Simulation summary

r²SCAN gives As3 Ca1 Rh4 (space group P4/mmm, no. 123) a ΔH_f of -0.7 eV atom⁻¹. r²SCAN+rVV10 gives CsAg2GaF6 (space group R3) an average volume per atom of 16 Å³/atom. r²SCAN+rVV10 predicts that Li2PbSiS4 (space group I-42m) has an average volume per atom of 20 Å³/atom. r²SCAN predicts that Al1 Cr1 O7 V1 (space group P1̄, no. 2) (NM calculation) has a ΔH_f of -2.3 eV atom⁻¹. r²SCAN+rVV10 gives AlRh(BO3)2 (space group R-3) a ΔH_f of -2.4 eV atom⁻¹. r²SCAN predicts that Hf2 O6 Ra1 Sr1 (space group P4₂/mcm, no. 132) has a ΔH_f of -3.6 eV atom⁻¹. r²SCAN gives lanthanum aluminum germanide (space group Cmcm, no. 63) a ΔH_f of -0.7 eV atom⁻¹. r²SCAN predicts that Cr3Si-type Ta₃Si has a magnetic moment per atom of 0.0 μ_B/atom.